Calculated properties

## D022 titanium trialuminide, Ti-site Sn (Sn_Ti), substitution level 1/9
MACE-MPA-0 (machine-learned potential) results
substitution energy E_sub: 3.17 eV

## D022 Pd₃Ta in I4/mmm, Pd-site Mg (Mg_Pd) (site 1 of 2), substitution level 1/27
DFT-r2SCAN results
unit cell dimension a: 3.913 Å
unit-cell parameter c: 7.970 Å
mean dopant-site bond length (CN = 12): 2.799 Å
change in cell volume per atom: 0.477 %